Simulation summary

Formula; Case; Method; Remark; Binding energy (positive if bound) relative to 2 separate atoms of interstitial H 8.3 Å into the Si (Fermi level at the CBM of Si) [eV]
Si vacancy with added 2 H near the interface of SiO2 on Si(001) (model 3); 3.4 Å from interface 1 on the Si side; HSE06; "one site in one model; includes a wider rearrangement of the stack; not checked against measurements"; 3.75